DFT results

| crystal | case | functional | remark | result |
|---|---|---|---|---|
| monoclinic (P21/c) HfO2 with Ce on 12.5% of the cation sites | clamped to the polar phase's (001) plane at +2% biaxial strain, in its own lowest orientation, one quasi-random Hf28Ce4O64 cell | r2SCAN+rVV10 | - | effective coordination number (ECN) of Ce 6.6; mean interatomic distance from Ce to its bonded neighbors 2.251 Å; effective coordination number (ECN) of Hf 6.7; mean interatomic distance from Hf to its bonded neighbors 2.130 Å; effective coordination number (ECN) of O 3.4; mean interatomic distance from O to its bonded neighbors 2.143 Å |
| cerium-doped tetragonal-phase Hf₀.₅Zr₀.₅O₂ (P42/nmc), doping level 6.25% of cation sites | in-plane lattice fixed to the polar phase's (111) plane at -2% biaxial strain, most stable orientation of this phase, one Hf₁₅Zr₁₅Ce₂O₆₄ special quasirandom structure | r2SCAN+rVV10 | the tetragonal cell is distorted, and is tetragonal only on average | effective coordination number (ECN) of Ce 7.1; mean interatomic distance from Ce to its bonded neighbors 2.290 Å; effective coordination number (ECN) of Hf 6.3; mean interatomic distance from Hf to its bonded neighbors 2.123 Å; effective coordination number (ECN) of Zr 6.2; mean interatomic distance from Zr to its bonded neighbors 2.134 Å |